Computed values

When Cu3Ga3Al [#164] is calculated with phonons alone in r²SCAN, at 300 K, the mean free path of conduction electrons at 300 K with the r2SCAN meta-GGA is 12.6 nm.